* titanium niobium molybdenum oxide (TiNbMo<sub>2</sub>O<sub>6</sub>) (space group R3): WC (remark: doubtful: it includes the strain energy of another functional's geometry) energy of formation -2.31 eV per atom
* Ti<sub>3</sub>CN<sub>2</sub> (space group P-3m1): PBEsol energy of formation -1.61 eV per atom
* Ta<sub>4</sub>SbC<sub>2</sub>As (space group P-6m2): SCAN energy of formation -0.46 eV per atom
* AuCuIn<sub>4</sub> intermetallic (space group I422): PBEsol energy of formation -0.09 eV per atom
* Ag<sub>2</sub>HgSiSe<sub>2</sub>Te<sub>2</sub> (space group Fmm2): PET-OMAD-S (machine-learned potential) energy of formation -0.13 eV per atom
* indium magnesium fluoride (InMgF<sub>3</sub>) (space group Pm-3m): HSE06 energy of formation -2.82 eV per atom
* hafnium tantalum boride (HfTaB<sub>2</sub>) (space group Amm2): rSCAN (remark: doubtful: it includes the strain energy of another functional's geometry) energy of formation -0.84 eV per atom
* In<sub>7</sub>P<sub>2</sub>As<sub>3</sub>Sb<sub>2</sub> (space group R3m): r2SCAN+SOC (remark: doubtful: it includes the strain energy of another functional's geometry) energy of formation -0.31 eV per atom
* vanadium tungsten germanide (VWGe<sub>4</sub>) (space group C2/m): PBEsol energy of formation -0.14 eV per atom
* LaCu<sub>2</sub>Zn<sub>3</sub> intermetallic (space group P6/mmm): PBEsol energy of formation -0.29 eV per atom
* Ti<sub>2</sub>Co<sub>2</sub>Ag intermetallic (space group Immm): r2SCAN+rVV10 energy of formation -0.03 eV per atom
* Ca<sub>2</sub>HfZr<sub>3</sub>Ir<sub>4</sub> intermetallic (space group C222): LDA (remark: doubtful: it includes the strain energy of another functional's geometry) energy of formation -0.67 eV per atom
* barium yttrium oxide (BaY<sub>2</sub>O<sub>4</sub>) (space group Fd-3m): MACE-MPA-0 (machine-learned potential) energy of formation -3.39 eV per atom
* osmium palladium arsenide (OsPdAs) (space group F-43m): r2SCAN+rVV10 energy of formation 0.14 eV per atom
* zinc hafnium oxide (Zn<sub>2</sub>HfO<sub>4</sub>) (space group Cmmm): r2SCAN energy of formation -2.46 eV per atom
* titanium nickel germanide (TiNiGe) (space group P-62m): SOGGA energy of formation -0.75 eV per atom
* MgCdMn4Te6 (space group P3m1): PBEsol (remark: not the ground state) energy of formation -0.10 eV per atom
* tantalum chromium carbide (TaCrC) (space group P3m1): rMS-RPBEl energy of formation -0.20 eV per atom
* Zn4Mg2Se4TeS (space group Cm): LDA (remark: doubtful: it includes the strain energy of another functional's geometry) energy of formation -0.72 eV per atom
* V3RuN (space group Pm-3m): r2SCAN energy of formation -0.64 eV per atom
* zirconium titanium silicide (ZrTi<sub>3</sub>Si<sub>4</sub>) (space group Cm): r2SCAN energy of formation -0.81 eV per atom
* Ta<sub>3</sub>Nb<sub>5</sub>Pt<sub>2</sub> intermetallic (space group Amm2): PET-MAD-S 1.6 (machine-learned potential) energy of formation -0.24 eV per atom
* lithium aluminum telluride (LiAlTe<sub>2</sub>) (space group P-3m1): r2SCAN+SOC (remark: doubtful: it includes the strain energy of another functional's geometry) energy of formation -0.73 eV per atom
* WIr<sub>2</sub>Ni intermetallic (space group P4/mmm): SOGGA energy of formation -0.14 eV per atom